DFT results

* Y2Mn2Te5 (Cm): r²SCAN+rVV10 ferromagnetic stabilization energy relative to the lowest competing magnetic order -101 meV per magnetic atom